Computed values

Formula	Symmetry	Case	Method	Remark	Result
tetragonal Al1 C1 In1 Sc2	P4/mmm	Zn_In, doped with 25% zinc	r²SCAN	-	lattice parameter a 4.597 Å; c-axis lattice parameter 3.969 Å; average bond length at the dopant site (12 nearest neighbors) 3.072 Å; ΔV/V (per-atom volumes) -1.347 %
trigonal Ag5 Cu4	P31m	Cu_Ag⁰ (next to 6 Ag and 6 Cu), simulation box of 27 atoms	r²SCAN	doubtful	average DOS within approximately ±0.4 eV of the Fermi level 0.289 states/eV per atom
tetragonal Mg3 Pt12 Sc1	P4/mmm	Mg_Pt⁰ (site 5 of 5), 32-atom supercell, referenced to the pure elements	optB88-vdW	doubtful: it includes the strain energy of another functional's geometry	ΔE_f -1.13 eV
HfZrPd4In2	P-6m2	(11-20) surface, 11.2 Å film	rev-vdW-DF2	-	theoretical band gap 0.00 eV
Cr3AgO8	P-1	V substituting for Cr (6-fold site), 1 in 9	PBEsol	doubtful: it relaxed to a cell whose proportions differ from the given one's by over 8%	substitutional energy -1.06 eV
orthorhombic C1 Hf1 N4 Zr4(010) slab	Imm2	9.1-Å-thick slab	optPBE-vdW	-	average DOS within approximately ±0.2 eV of the Fermi level 0.352 states/eV per atom
tetragonal Co1 Mn1 S2	P-4m2	freestanding sheet, 3-layer	r2SCAN+D3(BJ)	-	E_vac − E_F 4.99 eV
orthorhombic Cu2 Sr2 Zn1	Immm	-	PBEsol	-	lowest zone-center optical phonon frequency (negative if imaginary) 83.16 1/cm